copper iron diselenide (#111) by r2SCAN linear response, Monte Carlo → Néel temperature from linear-response theory 796 K
Fe(OH)2F (#5), transition: Néel by r2SCAN linear response, Monte Carlo → Néel temperature from linear-response theory 520 K
K2CoPdF6 (potassium cobalt palladium fluoride) (#127) by r2SCAN linear response, Monte Carlo → Néel temperature from linear-response theory 442 K
NiO (P-3m1), transition: Néel by r2SCAN linear response, Monte Carlo → Néel temperature from linear-response theory 454 K; vs experimental value: NiO (NaCl type, Fm-3m): Néel temperature = 525 K
LiMnP (P4/nmm) by r2SCAN linear response, Monte Carlo → Néel temperature from linear-response theory 915 K
Cs3Mn2Fe4As6 (cesium manganese iron arsenide) (#71), transition: Néel by r2SCAN linear response, Monte Carlo → Néel temperature from linear-response theory 536 K
Th2MnAs2O2 (#115) by r2SCAN linear response, Monte Carlo → Néel temperature from linear-response theory 175 K
NaFeSe2 (I-42d) by r2SCAN linear response, Monte Carlo → Néel temperature from linear-response theory 862 K
Li4Ni3O3F4 (#139), transition: Néel by r2SCAN+U linear response, Monte Carlo → Néel temperature from linear-response theory 198 K
BaFe2OS2 (#59) by r2SCAN linear response, Monte Carlo → Néel temperature from linear-response theory 341 K
cubic perovskite potassium trifluoronickelate by r2SCAN linear response, Monte Carlo → Néel temperature from linear-response theory 295 K; vs experimental value: Néel temperature = 250 K (cubic perovskite)
CoOF (Pmn21), transition: Néel by r2SCAN linear response, Monte Carlo → Néel temperature from linear-response theory 744 K
BiOsO4 (bismuth osmium oxide) (#15), transition: Néel by r2SCAN linear response, Monte Carlo → Néel temperature from linear-response theory 411 K
molybdenum(III) fluoride (#62), transition: Néel by r2SCAN linear response, Monte Carlo → Néel temperature from linear-response theory 136 K; vs experimental value: MoF3 (rhombohedral VF3 type): Néel temperature = 185 K
CrTiO3 (chromium titanium oxide) (#2) by r2SCAN linear response, Monte Carlo → Néel temperature from linear-response theory 316 K; vs experimental value: CrTiO3 (corundum, R-3c): Néel temperature = 135 K
CsYCoS3 (cesium yttrium cobalt sulfide) (#63) by r2SCAN linear response, Monte Carlo → Néel temperature from linear-response theory 62 K